Calculations on a nearest-neighbor S_O–In_Ga pair in monoclinic gallia (charge +1, spin 1/2, on the O site with 3 Ga at a mean 1.91 Å and the Ga site with 6 O at a mean 2.00 Å, about C1 symmetry, nucleus: Ga with 6 O at 1.92 to 2.06 Å, 3.17 Å from the atom with the most spin) with r2SCAN on HSE06 geometries (remark: this charge is never the stable one; the isotropic part lacks core polarization; in a test radical the isotropic part was over 25% off the all-electron value) yield a Fermi contact term for ⁶⁹Ga of -28.5 MHz and a dipolar hyperfine coupling T(⁶⁹Ga) (A∥ = A_iso + 2T) of -0.58 MHz.

Calculations on the Σ3 (110) twist grain boundary in rock-salt HfN with PBEsol + Landauer transport (remark: the same calculation in r2SCAN missed its lab check on pure metals' clean boundaries) yield a specific resistance of 2.46 fΩ m², a mean probability of electron backscattering at the interface of 74.1 % and a Landauer conductance per unit area of 0.3008 ×10¹⁵ S/m².

Calculations on a nearest-neighbor Li_Al–Ge_Al pair in aluminum nitride (most stable geometry for each charge state) with hybrid DFT (HSE06) (remark: not checked against measurements) yield a lowest principal value of the force dipole tensor at defect charge q = 0 (positive when it dilates the crystal) of 2.4 eV, a P2 (q = 0), elastic dipole tensor eigenvalue with P1 ≤ P2 ≤ P3 (positive for expansion) of 6.1 eV and a P1 in the 0 charge state (elastic dipole principal values ordered P1 ≥ P2 ≥ P3, positive for dilatation of the crystal) of 6.3 eV.

With DFT (r2SCAN), we obtain for an O atom (bonded to 1 In and 2 Ga; 3.81 Å from the defect) at interstitial H (charge -1; as a hydroxyl; nearest metals In at 2.7 Å, In at 2.9 Å, Ga at 3.1 Å, Ga at 3.2 Å and In at 3.2 Å) in amorphous In-Ga-Zn-O (In:Ga:Zn = 1:2:1) (remark: such values missed their lab check; a learned potential made the glass; metals trap two of the electrons, and in HSE06 such forms are almost never as stable as charge +1; includes a lasting rearrangement of the glass) a C_Q(¹⁷O) of 4.66 MHz and an asymmetry parameter of the nuclear quadrupole interaction of 0.49.

Calculations on SiH2(NHtBu)2 adsorbed on GaN(0001), with OH on three in four of the top Ga atoms and H2O on the rest (coverage 0.95 per nm², intact) with RPBE-D3//r2SCAN+rVV10 (remark: not checked against measurements; the slab has an unscreened polarization field; the surface is metastable, as it has a lower form) yield an adsorption energy (negative if bound) of -0.78 eV.

With HSE06 on r2SCAN geometries, we obtain for an O atom (bonded to 4 In; 3.80 Å from the defect) at interstitial H (charge +1; as a hydroxyl; nearest metals Zn at 2.5 Å, In at 2.6 Å, In at 2.6 Å, In at 2.7 Å and In at 3.1 Å) in amorphous In-Zn oxide (In:Zn = 1:1) (remark: such values missed their lab check; a learned potential made the glass; includes a lasting rearrangement of the glass) a C_Q(¹⁷O) of 2.74 MHz.

With r2SCAN ΔSCF on r2SCAN+rVV10 geometries, we obtain for a surface Hf atom (bonded to 6 O, and to Cl of the adsorbate; 1.1 Å below the adsorbate-free surface's top heavy atom) beside the adsorbed product of the step O-H* + Si2Cl6 → O-Si(SiCl3)Cl2* + HCl (SiCl3 = trichlorosilyl) on hydroxylated (001) surface of monoclinic HfO₂ with 7.6 bridging OH groups per nm² (surface concentration Γ = 0.95 nm⁻²) (remark: its lab check passed, but had no case like this; its calibration, in a metal, may not carry over; the product may have lower forms; less sure for a transition metal in a compound) a Hf 4f7/2 core ionization energy (relative to the vacuum level of the surface with no adsorbate, calibrated using one experimental peak) of 21.28 eV.

Calculations on the reaction Ge-Ge + H2 → Ge-H + H-Ge of one molecule with one Ge-Ge bond in GeSe with an amorphous structure (at one 2.5 Å bond picked for a low product, with the attacked Ge bonded to 3 Se and 1 Ge, and the leaving Ge to 4 Ge at angles of 82°, 107° and 112° to the bond) with r2SCAN+rVV10 (remark: barely checked against measurements; a learned potential made the glass; probably about 0.2 eV too low, to judge by coupled cluster on molecules) yield an E(TS) − E(free molecule) − E(empty glass) of 1.88 eV and a reaction barrier measured from the molecule's most stable state beside the bond of 1.50 eV.

Calculations on interstitial-type O defect near the boundary of non-crystalline SiO₂ on non-crystalline InGaZnO₄ (depth 5.7 Å in a-InGaZnO₄ from interface 1, coordination: 1 In + 1 O + 1 Zn (q = +2), 2 Ga + 1 In + 1 Zn (q = -2)) with hybrid DFT (HSE06) (remark: one site in one model; a metastable level; the defect moves or rebonds away from this site; its depth differs with its charge; this method missed its lab check; includes rebonding) yield a Franck–Condon (vertical) transition level from charge +1 to 0, above Ev of a-InGaZnO₄ of 3.15 eV, an energy gained by relaxing the defect in charge state 0 from the geometry of charge state +1 of 2.03 eV and a ΔQ = (Σ mi ΔR_i²)^½ between charge states +1 and 0 of 19.7 amu^½ Å.

With r2SCAN + T-matrix and Boltzmann transport, we obtain for the point defect Re_Si in 4H-silicon carbide (4H phase, 1×10²⁰ defects/cm³ on Si h sites, +1 charge state, spin moment 2 μB each, excluding scattering by free carriers) (remark: this method missed its lab check on dopants that give free carriers; the defect's scattering is probably a little low; leaves out scattering by the defect's spin or reorientation) a κL (⊥ c, 300 K) of 141 W/m·K and a lattice thermal conductivity along the c axis at 300 K of 123 W/m·K.

Calculations on the reaction Ir(MeCp)(cod)* → Ir(cyclo[CCH2CH2CHCHCH2CH2CH])(MeCp)* + H* on Ir(111) precovered with 3.7 NH per nm² (1.61 nm² cell, cod: 1,5-cyclooctadiene) with optB88-vdW//rev-vdW-DF2 (remark: the same calculation in rev-vdW-DF2 missed its lab check on clean surfaces' barriers; the layer has a lower arrangement that the search missed; the search may have missed a lower arrangement of the layer; it binds differently on the clean surface; the clean surface's value is doubtful) yield a transition-state energy relative to that on the clean surface, both referenced to the gas phase of 0.70 eV.

With r2SCAN molecular dynamics, we obtain for one impact of a neutral 5 eV F atom on substrate-free single-layer h-BN (perpendicular incidence, target point 0.1 Å from the highest B, line 0.10 Å from the top B atom and 1.38 Å from the top N atom, substrate at 0 K, depth zero at the host's highest atom and negative above it) (remark: one trajectory, not a mean) a depth z of the projectile 76.8 fs into the simulation of -2.29 Å.

Calculations on the point defect Ru_Ni in dinickel silicide (space group Pnma) (most favorable crystallographically distinct site) with DFT (r2SCAN) yield a q_Bader(Ru) of -0.60 e, a Ru magnetic moment of 0 μ_B, a V_rel of 4.2 Å3, a nearest Ru–Si separation of 2.37 Å and a nearest Ru–Ni separation of 2.60 Å.

Calculations on a Si atom (bonded to 2 Si at 2.40 to 2.44 Å and 1 Ge at 2.46 Å; 0.0 Å from the defect's centre; 0.2 Å into the Si0.5Ge0.5 from the Si0.5Ge0.5/SiO2 interface at the channel's upper face) at a Si dangling bond (backed by two Si and one Ge) (charge -1; 0.2 Å into the Si0.5Ge0.5 from the Si0.5Ge0.5/SiO2 interface at the channel's upper face) in a stack of HfO₂/SiO₂/Si₀.₅Ge₀.₅(001) (channel strained to Si) with r2SCAN ΔSCF on HSE06 geometries (remark: atoms' shifts narrowly missed their lab check; one small model of the interface; the alloy is an ordered stand-in; the frozen core made Si's shifts 12% too large in test molecules) yield a Si 2p core-level shift (CLS) from the mean binding energy inside the Si₀.₅Ge₀.₅ in the absence of the defect of -1.15 eV.

Calculations on gaseous SiMe3(hfac) (name: (hexafluoroacetylacetonato)trimethylsilane) with ωB97M-V without VV10//ωB97X-D3(BJ) yield a μ of 2.26 D.

With DFT (r2SCAN), we obtain for Ru substituting for Co at the coincidence interface of Si-terminated CoSi2(111) with Ru(0001) (0.86 nm² of interface per solute atom, supercell with 7:13 surface cells, rotation angle 5.2°, in-plane strains in Ru of 2% and 2%) (remark: this method missed its lab check; an idealized interface, with no sites tried inside the Ru; the conductor would break within itself first) a Rice-Wang ΔW_sep per solute, solute retained on the cleaved CoSi₂ surface (< 0 embrittling) of 0.85 eV and a change in interfacial work of separation ΔW_sep per area, solute on the CoSi₂ side after fracture of 0.16 J m⁻².

Calculations on an O atom (bonded to 1 Ga and 3 Zn; 2.43 Å from the defect) at an O vacancy holding one H (charge -1; as H on metal; the missing O was bonded to 1 Ga and 3 Zn; nearest metals Zn at 1.8 Å, Zn at 1.9 Å, Ga at 2.3 Å, Zn at 2.4 Å and Zn at 3.3 Å) in amorphous Ga-Zn mixed oxide with a molar Ga-to-Zn ratio of 1:2 with HSE06 on r2SCAN geometries (remark: such values missed their lab check; a learned potential made the glass; metals trap two of the electrons, and in HSE06 such forms are almost never as stable as charge +1; includes a lasting rearrangement of the glass) yield a C_Q(¹⁷O) of -2.97 MHz.

Calculations on the reaction Si-CH3 + H2S → Si-SH + CH4 of one molecule with one Si-CH3 bond in amorphous carbon-doped silicon oxide (SiCOH) with a methyl/Si molar ratio of unity (represented by Si₂₂C₂₂O₃₃H₆₆) (typical single bond (1.84 Å), attacked Si coordinated by O (1.63, 1.63, 1.63 Å) and C (1.84 Å), leaving C with 3 H and 1 Si neighbours at 111°, 111° and 111° to the bond) with r2SCAN+rVV10 (remark: not checked against measurements; the glass is a bond-switching model) yield an initial-state energy (molecule next to the bond) referenced to the free gas and the bare glass of -0.06 eV.

With r2SCAN ΔSCF, we obtain for a Ga atom (with a share of the trapped electrons; neighbours O at 1.91, 1.93 and 1.95 Å; nearest metal Zn at 2.52 Å; 2.56 Å from the defect) at interstitial H (charge -1; as a hydroxyl; nearest metals Zn at 2.4 Å, Ga at 2.6 Å, Zn at 2.6 Å, Ga at 2.7 Å and Zn at 2.8 Å) in amorphous In-Ga-Zn-O (In:Ga:Zn = 1:1:4) (remark: not checked against measurements; a learned potential made the glass; the structure isn't a minimum in HSE06; it may ionize in a larger cell; metals trap two of the electrons, and in HSE06 such forms are almost never as stable as charge +1; includes a lasting rearrangement of the glass; without the cell's charged background, about 0.2 eV higher per unit of positive charge) an EB(Ga 2p) − ⟨EB(Ga 2p, defect-free film)⟩ of -0.75 eV.

Calculations on decohesion between adjacent (001) planes in barium titanium oxide (space group P4mm) (tetragonal perovskite, cut across a 1.97 Å interlayer spacing, O outermost on one fracture surface and Ba on the other) with r2SCAN+rVV10 on r2SCAN geometries (remark: not checked against measurements; in r2SCAN the structure is unstable, or nearly so, even before it's strained) yield an ideal cleavage strength (rigid separation, estimated at the opening where the r2SCAN stress peaks) of 14.8 GPa.

Calculations on a freestanding (100) thin film (t = 0.73 nm) of osmium monosilicide (space group Pm3̄m) (5-atomic-layer slab with two Si-terminated surfaces) with DFT (r2SCAN) (remark: a lower magnetic state may have been missed; magnetic here, unlike the bulk, perhaps spuriously; functionals differ widely on its moments; another spin state competes) yield an electronic density of states at the Fermi energy, N(EF) of 0.367 states/(eV atom).

With r2SCAN+rVV10, we obtain for the etch step *Ta + *OH + HF(g) + HF(g) → *Ta-F + HF(g) + H2O(g) (HF turning OH into H2O, with a second HF as the proton's relay) on amorphous Ta₂O₅ with a surface OH density of 4.7 nm⁻² (at a site with one Ta that starts bonded to O at 1.88, O at 1.89, O at 1.90, O at 1.91 and O at 2.05 Å, 1.27 nm² cell) (remark: not checked against measurements; one patch of a glass that a learned potential made; the surface is metastable, as it has a lower form) a co-adsorption energy of the two reactant molecules (negative if bound) of -1.44 eV, a relative energy of the separated products (separated reactants = 0) of -0.41 eV, a reaction energy from separated reactants to separated products at the most favorable site found of -0.56 eV, a reaction energy before product desorption (relative to isolated reactants) of -1.77 eV and an E_des (both gaseous products together) of 1.36 eV.

Calculations on the reaction HCOOH* → COOH* + H* on Ru(0001) precovered with 1.3 hfac per nm² (1.59 nm² cell, hfac: hexafluoroacetylacetonate) with rev-vdW-DF2 (remark: this method missed its lab check on clean surfaces' barriers; any barrier to entering the layer is left out) yield a TS energy vs. gas-phase reactant of -0.73 eV.

With r2SCAN-D4/SMD//B3LYP-D4, we obtain for the aqueous cleavage of the Si-N bond of Si(OSi(OH)3)(OH)2-NHSiH3 (a cluster model of nitride with silica on it) by HO2⁻ (keeping its O-O bond) (1 M etchant, 3 more waters treated explicitly, associative channel) (remark: this method missed its lab check) a reactant-complex free energy at 25 °C, referenced to the free reactants of -30.0 kJ/mol, a Gibbs free energy of the first transition state (Si-O bond formation) relative to the separated reactants at 25 °C of 2.4 kJ/mol, a ΔG(INT1, adduct) at 25 °C relative to separated reactants of -11.0 kJ/mol, a Gibbs free energy change from the isolated reactants to the second transition state (hydrogen transfer) at 25 °C of 7.2 kJ/mol, a second-intermediate free energy referenced to the free reactants (adduct, 25 °C) of -17.6 kJ/mol and a G(TS3, Si-N breaking) − ΣG(isolated reactants) at 25 °C of -7.5 kJ/mol.